DFT results

Q: What does DFT (LDA) give for a 2D sheet of TiSnS4?
A: The density of states N(E) averaged over approximately EF ± 0.2 eV is 0.153 states/eV per atom.

Q: What does SevenNet-0 (machine-learned potential) give for Sr4As2O (I4/mmm)?
A: The Hill-averaged shear modulus GH is 18.93 GPa, the VRH-averaged elastic modulus E is 49.29 GPa, the second-order elastic constant C11 is 75.69 GPa, the second-order elastic constant C12 is 23.96 GPa, the second-order elastic constant C13 is 25.17 GPa and the second-order elastic constant C33 is 73.55 GPa.

Task: estimate the WC result for TiNbCN (P4/mmm).
Answer: formation energy from the elements -1.4 eV/atom

Q: What does PBE+U give for Gd4NSe3Cl3 (P63mc)?
A: The magnetization M is 0.0 μB per atom.